[DFT-HSE06] interstitial H in non-crystalline Ga-Zn oxide of metal ratio Ga:Zn = 2:1, average over samples (remark: a learned potential made the glass; the activation energy is too high, to judge by measurements): percolation barrier for migration, referenced to the deepest site, charge +1 = 1.33 eV
[DFT-HSE06] vacant O site in low-density amorphous InGaZnO4 (mass density 5.53 g/cm³), N = 168 atoms, sample 8 (remark: a learned potential made the glass; not checked against measurements): percolation barrier for migration, referenced to the deepest site, charge +2 = 1.23 eV
[DD-PBE0] H interstitial in 1:2:1 (In:Ga:Zn) amorphous In-Ga-Zn oxide, average over samples (remark: a learned potential made the glass; the activation energy is too high, to judge by measurements): percolation barrier for migration, referenced to the deepest site, charge +1 = 1.39 eV
[HISS] H interstitial in 5:1:3 (In:Ga:Zn) amorphous In-Ga-Zn oxide, N = 168 atoms, sample 4 (remark: a learned potential made the glass; the activation energy is too high, to judge by measurements): percolation barrier for migration, referenced to the deepest site, charge +1 = 1.54 eV